Calculated properties

Task: estimate the PET-OMat-S (machine-learned potential) result for a neutral missing Ti atom (VTi) in Ti6CN [P-31c, trigonal] (48-atom cell, from the pure elements).
Answer: defect formation energy 3.45 eV

Q: What does HSE06 hybrid DFT give for Pb3SnS4 [C2/m, monoclinic] (remark: doubtful: it includes the strain energy of another functional's geometry)?
A: The energy of formation is -0.49 eV/atom.